DFT results

Formula; Symmetry; System; Functional; Result
SnIn4S4; Pa-3; at the lattice parameters of In4SnSe4; PBEsol; hole mass (harmonic mean over directions) 0.458 m_e
SbSe2; C2/m; +1% equibiaxial strain in (001); HSE06+D3; volume 27.7 Å³/atom
Ta2BiNaO6; Fm-3m; -; MACE-MPA-0 (machine-learned potential); volume 13.1 Å³/atom
Cr2FeSrO8; P-3m1; ε_[11-20] = -1%, uniaxial; PET-OMat-S (machine-learned potential); "energy relative to the unstrained cell 0.362 meV/atom; uniaxial stress, positive in tension -0.763 GPa"
Ba4SO3; P-43m; -; B1WC; calculated band gap 3.57 eV
GaNi6Si; P4/mmm; -; vdW-DF-cx; calculated band gap 0.00 eV
Ti2PdNiGa4; Amm2; -; r2SCAN; volume 14.9 Å³/atom
CuAlCo5; I4mm; -; PBEsol; volume 10.9 Å³/atom
CuAgSe3; C2; -; MACE-MPA-0 (machine-learned potential); energy of formation 0.00 eV/atom
Sn3Si; I-42d; -; rVV10; energy of formation 0.20 eV/atom
TiSn4S4Se6; P3m1; -; rev-vdW-DF2; "median energy of the optical transitions 3.126 eV; hole mass (harmonic mean over directions) 0.703 m_e"
Ba6MoW3O18; R3; -; PBEsol; mean electron mass 4.33 m_e
Al2InScN4; Cmmm; 6 GPa; HSE06; calculated band gap 3.26 eV
C10H6Cl2AgI4N2; P-1; -; rVV10; energy of formation -0.08 eV/atom
C4H16B5NO11; P1; -1.5% equibiaxial strain in (001); HSE06+D3; "lattice constant a 8.763 Å; lattice constant b 9.226 Å; lattice constant c 9.809 Å; density 1.532 g/cm³; mean distance to the nearest neighbour 1.150 Å; shortest distance from B to its first shell of neighbours 1.349 Å"
GaScYN3; Imm2; 5 GPa; LDA; mean electron mass 0.34 m_e